DFT results

| Compound | Symmetry | System | Functional | Work function [eV] |
|---|---|---|---|---|
| Sc4AgZn2Al | R-3m | (10-10) surface, 6.8 Å film | DFT (PBEsol) | 3.51 |